Computed values

According to DFT (r2SCAN), As2NbNi in Pnma, no. 62 has an electrons per atom (filled shells, Nb 4d) of 4.4, a band centre from the Fermi level (filled shells, Nb 4d) of -3.10 eV, an electrons per atom (filled shells, Ni 3d) of 8.8, a band centre from the Fermi level (filled shells, Ni 3d) of -2.42 eV, an electrons per atom (filled shells, As 4s) of 1.6 and a band centre from the Fermi level (filled shells, As 4s) of -12.01 eV. According to DFT (r2SCAN), Al8Cu4Y in I4/mmm, no. 139 has an electrons per atom (filled shells, Y 4d) of 2.6, a band centre from the Fermi level (filled shells, Y 4d) of -2.81 eV, an electrons per atom (filled shells, Cu 3d) of 9.7, a band centre from the Fermi level (filled shells, Cu 3d) of -4.43 eV, an electrons per atom (filled shells, Al 3p) of 2.4 and a band centre from the Fermi level (filled shells, Al 3p) of -4.45 eV. According to r²SCAN+rVV10, As2Se6SnTl2 in P-3, no. 147 has an electrons per atom (filled shells, Tl 6s) of 1.9, a band centre from the valence band top (filled shells, Tl 6s) of -4.33 eV, an electrons per atom (filled shells, Tl 6p) of 1.0, an electrons per atom (filled shells, Sn 5s) of 1.3, a band centre from the valence band top (filled shells, Sn 5s) of -7.78 eV and an electrons per atom (filled shells, Sn 5p) of 2.1. At the DFT (r2SCAN) level, HfPt6Zr in P63/mmc, no. 194 shows an electrons per atom (filled shells, Hf 5d) of 2.9, a band centre from the Fermi level (filled shells, Hf 5d) of -3.88 eV, an electrons per atom (filled shells, Zr 4d) of 2.9, a band centre from the Fermi level (filled shells, Zr 4d) of -4.10 eV, an electrons per atom (filled shells, Pt 5d) of 9.0 and a band centre from the Fermi level (filled shells, Pt 5d) of -3.85 eV. According to DFT (r2SCAN), BBi2Ti4 in I4/m, no. 87 has an electrons per atom (filled shells, Bi 6p) of 3.7 and a band centre from the Fermi level (filled shells, Bi 6p) of -3.03 eV. According to r²SCAN+rVV10, Te2Y5Zn2 in Cmce, no. 64 has an electrons per atom (filled shells, Te 5p) of 4.5 and a band centre from the Fermi level (filled shells, Te 5p) of -4.28 eV. At the r²SCAN+rVV10 level, BiBr6KSn in P42nm, no. 102 shows an electrons per atom (filled shells, K 3p) of 6.0, a band centre from the valence band top (filled shells, K 3p) of -12.76 eV, an electrons per atom (filled shells, Bi 6s) of 2.0, a band centre from the valence band top (filled shells, Bi 6s) of -10.22 eV, an electrons per atom (filled shells, Bi 6p) of 2.0 and an electrons per atom (filled shells, Sn 5s) of 1.9. At the DFT (r2SCAN) level, PdCuAuIn in F-43m shows an electrons per atom (filled shells, Pd 4d) of 9.4, a band centre from the Fermi level (filled shells, Pd 4d) of -3.06 eV, an electrons per atom (filled shells, Cu 3d) of 9.8, a band centre from the Fermi level (filled shells, Cu 3d) of -2.90 eV, an electrons per atom (filled shells, Au 5d) of 9.7 and a band centre from the Fermi level (filled shells, Au 5d) of -4.74 eV. At the DFT (r2SCAN) level, GePd2Y2 in C2/c, no. 15 shows an electrons per atom (filled shells, Ge 4p) of 3.2 and a band centre from the Fermi level (filled shells, Ge 4p) of -2.77 eV. At the r²SCAN+rVV10 level, Er2O13Te5 in P-1, no. 2 shows an electrons per atom (filled shells, O 2p) of 5.0 and a band centre from the valence band top (filled shells, O 2p) of -2.72 eV. At the r²SCAN+U level, Cr2LuO8Y in F222, no. 22 shows an electrons per atom (filled shells, Lu 5d) of 1.1, a band centre from the valence band top (filled shells, Lu 5d) of -4.70 eV, an electrons per atom (filled shells, Lu 4f) of 14, a band centre from the valence band top (filled shells, Lu 4f) of -3.55 eV, an electrons per atom (filled shells, Y 4d) of 1.1 and a band centre from the valence band top (filled shells, Y 4d) of -4.65 eV. At the r²SCAN+rVV10 level, Ag2Ba3Bi4 in C2/m, no. 12 shows an electrons per atom (filled shells, Ba 5p) of 6.0, a band centre from the Fermi level (filled shells, Ba 5p) of -14.10 eV, an electrons per atom (filled shells, Ag 4d) of 9.9, a band centre from the Fermi level (filled shells, Ag 4d) of -4.81 eV, an electrons per atom (filled shells, Bi 6s) of 1.8 and a band centre from the Fermi level (filled shells, Bi 6s) of -10.76 eV. According to DFT (r2SCAN), BaSrZnWO6 in F-43m has an electrons per atom (filled shells, Ba 5p) of 5.9, a band centre from the valence band top (filled shells, Ba 5p) of -10.23 eV, an electrons per atom (filled shells, Zn 3d) of 9.9, a band centre from the valence band top (filled shells, Zn 3d) of -4.08 eV, an electrons per atom (filled shells, W 5d) of 3.1 and a band centre from the valence band top (filled shells, W 5d) of -4.21 eV. According to r²SCAN+rVV10, Bi3Sr2Zn2 in Cmcm, no. 63 has an electrons per atom (filled shells, Zn 3d) of 10, a band centre from the Fermi level (filled shells, Zn 3d) of -7.85 eV, an electrons per atom (filled shells, Bi 6s) of 1.9, a band centre from the Fermi level (filled shells, Bi 6s) of -11.16 eV, an electrons per atom (filled shells, Bi 6p) of 4.3 and a band centre from the Fermi level (filled shells, Bi 6p) of -2.58 eV. According to DFT (r2SCAN), Ga2Hf2Sc in P4/mbm, no. 127 has an electrons per atom (filled shells, Sc 3d) of 1.7, a band centre from the Fermi level (filled shells, Sc 3d) of -1.28 eV, an electrons per atom (filled shells, Hf 5d) of 3.0, a band centre from the Fermi level (filled shells, Hf 5d) of -1.68 eV, an electrons per atom (filled shells, Ga 4s) of 1.1 and a band centre from the Fermi level (filled shells, Ga 4s) of -6.79 eV. At the DFT (r2SCAN) level, Au4Pd3Zn2 in Immm, no. 71 shows an electrons per atom (filled shells, Pd 4d) of 9.5, a band centre from the Fermi level (filled shells, Pd 4d) of -2.48 eV, an electrons per atom (filled shells, Au 5d) of 9.8, a band centre from the Fermi level (filled shells, Au 5d) of -4.35 eV, an electrons per atom (filled shells, Zn 3d) of 10 and a band centre from the Fermi level (filled shells, Zn 3d) of -7.46 eV.